LiNiO<sub>2</sub> [C2/m, No. 12] | r2SCAN+U | mass that the first step gives off as O2 8.2 %
Rb<sub>2</sub>CaPbO<sub>4</sub> [C2/m, No. 12] | DFT-r2SCAN | mass that the first step gives off as O2 2.2 %
Ba2RhNbO6 [P-6m2] | DFT-r2SCAN | mass that the first step gives off as O2 4.2 %
NaRa2OsO6 [R-3m] | DFT-r2SCAN | mass that the first step gives off as O2 7.4 %
NaAgO<sub>2</sub> [C2/c, No. 15] | DFT-r2SCAN | mass that the first step gives off as O2 9.8 %
Li<sub>2</sub>NiO<sub>2</sub>F [Immm, No. 71] | r2SCAN+U | mass that the first step gives off as O2 6.5 %
Cs<sub>2</sub>CrO<sub>4</sub> [P-3m1, No. 164] | DFT-r2SCAN | mass that the first step gives off as O2 3.5 %
La<sub>2</sub>LuNiO<sub>6</sub> [P2<sub>1</sub>/c, No. 14] | DFT-r2SCAN | mass that the first step gives off as O2 1.3 %
K<sub>4</sub>Pb<sub>3</sub>O<sub>8</sub> [R-3m, No. 166] | DFT-r2SCAN | mass that the first step gives off as O2 1.3 %
Na2TlGdO4 [Fmmm] | DFT-r2SCAN | mass that the first step gives off as O2 3.4 %
Rb<sub>2</sub>Na<sub>3</sub>TlO<sub>4</sub> [Ibam, No. 72] | DFT-r2SCAN | mass that the first step gives off as O2 2.4 %